Calculated properties

Crystal  Space group  Case  Functional  Result
β-ReCl4  P2/c  +1% uniaxial strain along [001]  PBE+D3(BJ)  longest center-to-vertex distance in the Cl coordination polyhedron 2.463 angstrom; average transverse strain -0.184 %
Au1 Cl1 Te2  Cmcm  -0.5% uniaxial strain along [100]  PBE  longest center-to-vertex distance in the Cl coordination polyhedron 3.657 angstrom; average transverse strain 0.155 %
Cs2CdSnBr5Cl  Amm2  -  PBEsol  longest center-to-vertex distance in the Cl coordination polyhedron 2.730 angstrom
Cl2 Mn1  C2/m  +1.2% biaxial strain in the (001) plane  rev-vdW-DF2  longest center-to-vertex distance in the Cl coordination polyhedron 2.539 angstrom; out-of-plane strain normal to (001) -0.930 %
As1 Cl1 Fe1 Zn1  Cm  -1.2% biaxial strain in the (001) plane  PBE+D3(BJ)  longest center-to-vertex distance in the Cl coordination polyhedron 2.701 angstrom; out-of-plane strain normal to (001) 1.411 %
ordered KSn0.5Ge0.5Cl3  Pm  +0.75% biaxial strain in the (100) plane  r2SCAN  longest center-to-vertex distance in the Cl coordination polyhedron 2.562 angstrom
ordered CsCuCl1.5Br1.5  Cm  -0.8% uniaxial strain along [010]  PBEsol  longest center-to-vertex distance in the Cl coordination polyhedron 2.511 angstrom
Cl1 Cs1 O3  Pmn2_1  -  PBE  longest center-to-vertex distance in the Cl coordination polyhedron 1.511 angstrom
ordered AgCl0.6I0.4  Immm  +2% biaxial strain in the (001) plane  PBEsol  longest center-to-vertex distance in the Cl coordination polyhedron 2.916 angstrom; out-of-plane strain normal to (001) -2.622 %
Na3ScCl6  P21/c  -0.8% biaxial strain in the (001) plane  PBE  longest center-to-vertex distance in the Cl coordination polyhedron 3.055 angstrom; out-of-plane strain normal to (001) 0.715 %
CsAuBr2Cl  Cm  at 1.5 GPa  PBEsol  longest center-to-vertex distance in the Cl coordination polyhedron 2.367 angstrom; volume change -6.691 %
Cl4 Fe1 Ni1  C2/m  -1.6% uniaxial strain along [010]  rev-vdW-DF2  longest center-to-vertex distance in the Cl coordination polyhedron 2.436 angstrom; average transverse strain 0.439 %